First-principles data

AlNi [Pm-3m, no. 221], freestanding 0.61-nm-thick (110)-oriented thin film, 3-atomic-layer slab, ordered Cl adsorption on the top side at a coverage of 8.6 × 10¹⁴ atoms/cm², conduction along [001] at 300 K
functional: r²SCAN
remark: not checked against measurements; the adsorbed atoms are so close that they probably repel and overlap
ballistic conductance per width (Fermi level shifted by -0.2 eV): 6.63 G₀/nm
ballistic conductance per width (Fermi level shifted by -0.1 eV): 6.03 G₀/nm
ballistic conductance per width (Fermi level shifted by +0.1 eV): 6.55 G₀/nm
ballistic conductance per width (Fermi level shifted by +0.2 eV): 6.64 G₀/nm

MoSi2 [I4/mmm, no. 139], freestanding 0.78-nm-thick (001)-oriented thin film, 6-atomic-layer slab, both surfaces Si-terminated, unrelaxed spacing of 1.29 Å to the subsurface Mo layer, T = 300 K, transport along [010]
functional: PBEsol + non-self-consistent spin-orbit coupling on rescaled r2SCAN geometries
remark: not checked against measurements; very sensitive to the Fermi level
ballistic conductance per width (Fermi level shifted by -0.2 eV): 7.64 G₀/nm
ballistic conductance per width (Fermi level shifted by -0.1 eV): 5.21 G₀/nm
ballistic conductance per width (Fermi level shifted by +0.1 eV): 6.15 G₀/nm
ballistic conductance per width (Fermi level shifted by +0.2 eV): 7.15 G₀/nm

Rh [Fm-3m, no. 225], freestanding 1.71-nm-thick (100)-oriented thin film, 9-monolayer film, J ∥ [001], 300 K
functional: PBEsol on rescaled r2SCAN geometries
remark: not checked against measurements
ballistic conductance per width (Fermi level shifted by -0.2 eV): 41.7 G₀/nm
ballistic conductance per width (Fermi level shifted by -0.1 eV): 40.0 G₀/nm
ballistic conductance per width (Fermi level shifted by +0.1 eV): 43.7 G₀/nm
ballistic conductance per width (Fermi level shifted by +0.2 eV): 42.8 G₀/nm

Ru [P6_3/mmc, no. 194], freestanding 1.17-nm-thick (10-10)-oriented thin film, 10 atomic layers thick, both surfaces Ru-terminated and cut 0.78 Å above the subsurface layer, ordered O overlayer of 8.7 atoms nm⁻² on top, T = 300 K, current in the [1-210] direction
functional: RPBE on rescaled r2SCAN geometries
remark: not checked against measurements; functionals differ widely on its moments
ballistic conductance per width: 18.0 G₀/nm
ballistic conductance per cross-sectional area: 1.18 ×10¹⁵ S/m²
ratio to the bulk's ballistic conductance per area: 0.819
ratio to the bulk's conductivity (at the same constant relaxation time): 0.593
share of the ballistic conductance in the majority spin channel: 50 %
ratio to the clean film's ballistic conductance (along the same crystal direction): 0.879

Mo3Si [Pm-3n], free-standing 0.78 nm thick (110) film, 9 atomic layers, both faces Si-terminated, 300 K, current along [1-10]
functional: PBEsol + non-self-consistent spin-orbit coupling on rescaled r2SCAN geometries
remark: not checked against measurements
ballistic conductance per width (Fermi level shifted by -0.2 eV): 4.66 G₀/nm
ballistic conductance per width (Fermi level shifted by -0.1 eV): 5.66 G₀/nm
ballistic conductance per width (Fermi level shifted by +0.1 eV): 4.61 G₀/nm
ballistic conductance per width (Fermi level shifted by +0.2 eV): 4.89 G₀/nm

Ir [Fm-3m, no. 225], freestanding 1.33-nm-thick (111)-oriented thin film, 6-monolayer film, J ∥ [1-21], 300 K
functional: r²SCAN
remark: not checked against measurements
ballistic conductance per width: 29.9 G₀/nm
ballistic conductance per cross-sectional area: 1.74 ×10¹⁵ S/m²
ratio to the bulk's ballistic conductance per area: 0.874
ratio to the bulk's conductivity (at the same constant relaxation time): 0.690

WSi2 [I4/mmm, no. 139], freestanding 1.78-nm-thick (101)-oriented thin film, 18-atomic-layer slab, both surfaces Si-terminated, unrelaxed spacing of 0.99 Å to the subsurface W layer, T = 300 K, transport along [010]
functional: RPBE on rescaled r2SCAN geometries
remark: not checked against measurements
ballistic conductance per width (Fermi level shifted by -0.2 eV): 11.4 G₀/nm
ballistic conductance per width (Fermi level shifted by -0.1 eV): 10.2 G₀/nm
ballistic conductance per width (Fermi level shifted by +0.1 eV): 6.65 G₀/nm
ballistic conductance per width (Fermi level shifted by +0.2 eV): 5.52 G₀/nm

Mo [Im-3m, no. 229], freestanding 0.95-nm-thick (100)-oriented thin film, 6-monolayer film, J ∥ [011], 300 K
functional: PBEsol on rescaled r2SCAN geometries
remark: not checked against measurements
ballistic conductance per width: 11.6 G₀/nm
ballistic conductance per cross-sectional area: 0.960 ×10¹⁵ S/m²
ratio to the bulk's ballistic conductance per area: 0.777
ratio to the bulk's conductivity (at the same constant relaxation time): 0.409

AlIr [Pm-3m, no. 221], freestanding 1.06-nm-thick (110)-oriented thin film, 5-atomic-layer slab, ordered F adsorption on the top side at a coverage of 7.9 × 10¹⁴ atoms/cm², conduction along [001] at 300 K
functional: PBEsol + non-self-consistent spin-orbit coupling on rescaled r2SCAN geometries
remark: not checked against measurements
ballistic conductance per width (Fermi level shifted by -0.2 eV): 9.73 G₀/nm
ballistic conductance per width (Fermi level shifted by -0.1 eV): 9.55 G₀/nm
ballistic conductance per width (Fermi level shifted by +0.1 eV): 8.42 G₀/nm
ballistic conductance per width (Fermi level shifted by +0.2 eV): 7.64 G₀/nm

W [Im-3m], free-standing 0.67 nm thick (110) film, 3 atomic layers, with 7 F atoms/nm² adsorbed in an ordered layer on the top face, 300 K, current along [001]
functional: PBEsol on rescaled r2SCAN geometries
remark: not checked against measurements
ballistic conductance per width (Fermi level shifted by -0.2 eV): 11.3 G₀/nm
ballistic conductance per width (Fermi level shifted by -0.1 eV): 9.58 G₀/nm
ballistic conductance per width (Fermi level shifted by +0.1 eV): 8.94 G₀/nm
ballistic conductance per width (Fermi level shifted by +0.2 eV): 9.48 G₀/nm

Ta [Im-3m], free-standing 3.98 nm thick (110) film, 17 atomic layers, 300 K, current along [001]
functional: PBEsol + non-self-consistent spin-orbit coupling on rescaled r2SCAN geometries
remark: not checked against measurements
ballistic conductance per width (Fermi level shifted by -0.2 eV): 96.7 G₀/nm
ballistic conductance per width (Fermi level shifted by -0.1 eV): 92.5 G₀/nm
ballistic conductance per width (Fermi level shifted by +0.1 eV): 81.8 G₀/nm
ballistic conductance per width (Fermi level shifted by +0.2 eV): 76.9 G₀/nm

TiSi2 [Cmcm, no. 63], freestanding 0.9-nm-thick (010)-oriented thin film, 6-atomic-layer slab, both surfaces Si-terminated, unrelaxed spacing of 1.99 Å to the subsurface Ti layer, T = 300 K, transport along [001]
functional: RPBE on rescaled r2SCAN geometries
remark: not checked against measurements
ballistic conductance per width: 9.22 G₀/nm
ballistic conductance per cross-sectional area: 0.785 ×10¹⁵ S/m²
ratio to the bulk's ballistic conductance per area: 2.15
ratio to the bulk's conductivity (at the same constant relaxation time): 1.81

CoSi [P2_13, no. 198], freestanding 1.31-nm-thick (100)-oriented thin film, thickness: 24 atomic layers, termination on both faces: Co/Si cut 0.87 Å above the next Co/Si layer, temperature: 300 K, current direction: less conductive in-plane <100>
functional: r²SCAN
remark: not checked against measurements; magnetic here, unlike the bulk, perhaps spuriously; functionals differ widely on its moments
ballistic conductance per width (Fermi level shifted by -0.2 eV): 3.50 G₀/nm
ballistic conductance per width (Fermi level shifted by -0.1 eV): 3.03 G₀/nm
ballistic conductance per width (Fermi level shifted by +0.1 eV): 2.45 G₀/nm
ballistic conductance per width (Fermi level shifted by +0.2 eV): 2.65 G₀/nm

ZrN [Fm-3m, no. 225], freestanding 0.4-nm-thick (111)-oriented thin film, thickness 3 atomic layers, two Zr-terminated surfaces, T = 300 K, I ∥ [10-1]
functional: r²SCAN
remark: not checked against measurements; magnetic here, unlike the bulk, perhaps spuriously
ballistic conductance per width (Fermi level shifted by -0.2 eV): 4.96 G₀/nm
ballistic conductance per width (Fermi level shifted by -0.1 eV): 5.13 G₀/nm
ballistic conductance per width (Fermi level shifted by +0.1 eV): 5.84 G₀/nm
ballistic conductance per width (Fermi level shifted by +0.2 eV): 6.35 G₀/nm

AlPt [P2_13, no. 198], freestanding 1.72-nm-thick (110)-oriented thin film, 30 atomic layers, Al termination top and bottom, bulk-truncated d_12 = 0.65 Å to the mixed Al/Pt layer, 300 K, I ∥ [001]
functional: r²SCAN
remark: not checked against measurements
ballistic conductance per width (Fermi level shifted by -0.2 eV): 6.85 G₀/nm
ballistic conductance per width (Fermi level shifted by -0.1 eV): 6.85 G₀/nm
ballistic conductance per width (Fermi level shifted by +0.1 eV): 7.05 G₀/nm
ballistic conductance per width (Fermi level shifted by +0.2 eV): 6.39 G₀/nm

MoP [P-6m2, no. 187], freestanding 1.11-nm-thick (0001)-oriented thin film, conduction along [11-20] at 300 K, ordered array of 5.5 oxygen adatoms per nm² on the upper face of 7 atomic layers ending in molybdenum on both sides
functional: PBEsol + non-self-consistent spin-orbit coupling on rescaled r2SCAN geometries
remark: not checked against measurements
ballistic conductance per width (Fermi level shifted by -0.2 eV): 9.21 G₀/nm
ballistic conductance per width (Fermi level shifted by -0.1 eV): 8.53 G₀/nm
ballistic conductance per width (Fermi level shifted by +0.1 eV): 6.53 G₀/nm
ballistic conductance per width (Fermi level shifted by +0.2 eV): 5.82 G₀/nm

AlRu [Pm-3m, no. 221], freestanding 2.95-nm-thick (110)-oriented thin film, 14-atomic-layer slab, ordered H adsorption on the top side at a coverage of 7.9 × 10¹⁴ atoms/cm², conduction along [001] at 300 K
functional: RPBE on rescaled r2SCAN geometries
remark: not checked against measurements; a slightly lower magnetic state may exist
ballistic conductance per width: 42.9 G₀/nm
ballistic conductance per cross-sectional area: 1.11 ×10¹⁵ S/m²
ratio to the bulk's ballistic conductance per area: 0.895
ratio to the bulk's conductivity (at the same constant relaxation time): 0.755

NiSi [Pnma, no. 62], freestanding 0.84-nm-thick (001)-oriented thin film, 12 atomic layers thick, terminated on each side by Si 0.59 Å above the next Ni plane before relaxation, ordered top-side Cl adsorption at 5.9×10¹⁴ atoms/cm², [100] transport at 300 K
functional: RPBE on rescaled r2SCAN geometries
remark: not checked against measurements
ballistic conductance per width: 4.35 G₀/nm
ballistic conductance per cross-sectional area: 0.397 ×10¹⁵ S/m²
ratio to the bulk's ballistic conductance per area: 0.624
ratio to the bulk's conductivity (at the same constant relaxation time): 0.316

Cu [Fm-3m], free-standing 4.95 nm thick (111) film, 24 atomic layers, 300 K, current along [10-1]
functional: r²SCAN
remark: not checked against measurements
ballistic conductance per width: 73.8 G₀/nm
ballistic conductance per cross-sectional area: 1.15 ×10¹⁵ S/m²
ratio to the bulk's ballistic conductance per area: 0.982
ratio to the bulk's conductivity (at the same constant relaxation time): 0.928

AlCo [Pm-3m, no. 221], freestanding 1.2-nm-thick (110)-oriented thin film, 6-atomic-layer slab, ordered O adsorption on the top side at a coverage of 8.9 × 10¹⁴ atoms/cm², conduction along [001] at 300 K
functional: r2SCAN on rescaled PBEsol geometries
remark: not checked against measurements
ballistic conductance per width: 10.5 G₀/nm
ballistic conductance per cross-sectional area: 0.679 ×10¹⁵ S/m²
ratio to the bulk's ballistic conductance per area: 1.63
ratio to the bulk's conductivity (at the same constant relaxation time): 1.19
ratio to the clean film's ballistic conductance (along the same crystal direction): 0.992

Au [Fm-3m], free-standing 0.44 nm thick (110) film, 3 atomic layers, 300 K, current along [001]
functional: PBEsol on rescaled r2SCAN geometries
remark: not checked against measurements
ballistic conductance per width (Fermi level shifted by -0.2 eV): 4.78 G₀/nm
ballistic conductance per width (Fermi level shifted by -0.1 eV): 4.94 G₀/nm
ballistic conductance per width (Fermi level shifted by +0.1 eV): 5.20 G₀/nm
ballistic conductance per width (Fermi level shifted by +0.2 eV): 5.30 G₀/nm

TiSi [Pnma, no. 62], freestanding 1.3-nm-thick (100)-oriented thin film, 16-atomic-layer slab, both surfaces Ti-terminated, unrelaxed spacing of 0.86 Å to the subsurface Si layer, T = 300 K, transport along [010]
functional: r²SCAN
remark: not checked against measurements; very sensitive to the Fermi level
ballistic conductance per width: 2.14 G₀/nm
ballistic conductance per cross-sectional area: 0.127 ×10¹⁵ S/m²
ratio to the bulk's ballistic conductance per area: 0.507
ratio to the bulk's conductivity (at the same constant relaxation time): 0.247

TaAs [I4_1md, no. 109], freestanding 0.59-nm-thick (001)-oriented thin film, Ta-terminated upper face, dissimilar lower face, 4 atomic layers, 300 K, current flow along the in-plane <100> axis of lower conductance
functional: PBEsol on rescaled r2SCAN geometries
remark: not checked against measurements
ballistic conductance per width: 3.46 G₀/nm
ballistic conductance per cross-sectional area: 0.460 ×10¹⁵ S/m²
ratio to the bulk's ballistic conductance per area: 11.4
ratio to the bulk's conductivity (at the same constant relaxation time): 6.58
share of the ballistic conductance in the majority spin channel: 60 %

Ag [Fm-3m, no. 225], freestanding 0.44-nm-thick (110)-oriented thin film, 3-monolayer film, J ∥ [001], 300 K
functional: RPBE on rescaled r2SCAN geometries
remark: not checked against measurements
ballistic conductance per width: 5.02 G₀/nm
ballistic conductance per cross-sectional area: 0.871 ×10¹⁵ S/m²
ratio to the bulk's ballistic conductance per area: 1.06
ratio to the bulk's conductivity (at the same constant relaxation time): 0.899

Al [Fm-3m], free-standing 1.15 nm thick (111) film, 5 atomic layers, with 7.3 Cl atoms/nm² adsorbed in an ordered layer on the top face, 300 K, current along [1-21]
functional: PBEsol on rescaled r2SCAN geometries
remark: not checked against measurements; the adsorbed atoms are so close that they probably repel and overlap
ballistic conductance per width: 14.1 G₀/nm
ballistic conductance per cross-sectional area: 0.941 ×10¹⁵ S/m²
ratio to the bulk's ballistic conductance per area: 0.628
ratio to the bulk's conductivity (at the same constant relaxation time): 0.394
ratio to the clean film's ballistic conductance (along the same crystal direction): 0.666

CoSi2 [Fm-3m, no. 225], freestanding 1.23-nm-thick (111)-oriented thin film, 12-atomic-layer slab, both surfaces Si-terminated, unrelaxed spacing of 0.77 Å to the subsurface Co layer, T = 300 K, transport along [1-21]
functional: r²SCAN
remark: not checked against measurements
ballistic conductance per width: 13.5 G₀/nm
ballistic conductance per cross-sectional area: 0.851 ×10¹⁵ S/m²
ratio to the bulk's ballistic conductance per area: 1.05
ratio to the bulk's conductivity (at the same constant relaxation time): 0.833

AlMo3 [Pm-3n, no. 223], freestanding 0.43-nm-thick (100)-oriented thin film, transport at 300 K along the in-plane <100> axis of higher resistivity, slab of 3 atomic layers ending in Al/Mo planes on both sides
functional: PBEsol + non-self-consistent spin-orbit coupling on rescaled r2SCAN geometries
remark: not checked against measurements; functionals differ widely on its moments
ballistic conductance per width: 5.07 G₀/nm
ballistic conductance per cross-sectional area: 0.913 ×10¹⁵ S/m²
ratio to the bulk's ballistic conductance per area: 1.65
ratio to the bulk's conductivity (at the same constant relaxation time): 1.29

Co [Fm-3m, no. 225], freestanding 0.69-nm-thick (100)-oriented thin film, 4-monolayer film, J ∥ [001], 300 K
functional: GGA-PBEsol
remark: not checked against measurements; a lower magnetic state may have been missed
ballistic conductance per width (Fermi level shifted by -0.2 eV): 14.3 G₀/nm
ballistic conductance per width (Fermi level shifted by -0.1 eV): 13.6 G₀/nm
ballistic conductance per width (Fermi level shifted by +0.1 eV): 14.1 G₀/nm
ballistic conductance per width (Fermi level shifted by +0.2 eV): 14.5 G₀/nm

NbAs [I4_1md, no. 109], freestanding 1.18-nm-thick (001)-oriented thin film, thickness: 8 atomic layers, termination: asymmetric (Nb on top), top-side adsorbate: ordered O at 8.3 atoms/nm², temperature: 300 K, transport axis: in-plane <100> with the higher conductance
functional: PBEsol + non-self-consistent spin-orbit coupling on rescaled r2SCAN geometries
remark: not checked against measurements
ballistic conductance per width: 5.32 G₀/nm
ballistic conductance per cross-sectional area: 0.353 ×10¹⁵ S/m²
ratio to the bulk's ballistic conductance per area: 7.60
ratio to the bulk's conductivity (at the same constant relaxation time): 7.65

Mo2N [I4_1/amd, no. 141], freestanding 0.79-nm-thick (001)-oriented thin film, 12 atomic layers, 300 K, current along the more conductive in-plane <100> axis
functional: PBEsol on rescaled r2SCAN geometries
remark: not checked against measurements
ballistic conductance per width (Fermi level shifted by -0.2 eV): 8.30 G₀/nm
ballistic conductance per width (Fermi level shifted by -0.1 eV): 8.15 G₀/nm
ballistic conductance per width (Fermi level shifted by +0.1 eV): 7.34 G₀/nm
ballistic conductance per width (Fermi level shifted by +0.2 eV): 7.56 G₀/nm

PtSi [Pnma], free-standing 1.12 nm thick (100) film, 16 atomic layers, both faces Si-terminated and cut 0.96 Å above the next Pt layer, 300 K, current along [001]
functional: PBEsol + non-self-consistent spin-orbit coupling on rescaled r2SCAN geometries
remark: not checked against measurements
ballistic conductance per width (Fermi level shifted by -0.2 eV): 3.34 G₀/nm
ballistic conductance per width (Fermi level shifted by -0.1 eV): 3.41 G₀/nm
ballistic conductance per width (Fermi level shifted by +0.1 eV): 4.06 G₀/nm
ballistic conductance per width (Fermi level shifted by +0.2 eV): 5.06 G₀/nm

Os [P6_3/mmc, no. 194], freestanding 1.9-nm-thick (10-10)-oriented thin film, conduction along [1-210] at 300 K, 16 layers of atoms, each face ending in Os and cut 0.79 Å above the layer beneath
functional: PBEsol on rescaled r2SCAN geometries
remark: not checked against measurements; functionals differ widely on its moments
ballistic conductance per width (Fermi level shifted by -0.2 eV): 28.3 G₀/nm
ballistic conductance per width (Fermi level shifted by -0.1 eV): 29.1 G₀/nm
ballistic conductance per width (Fermi level shifted by +0.1 eV): 29.1 G₀/nm
ballistic conductance per width (Fermi level shifted by +0.2 eV): 29.7 G₀/nm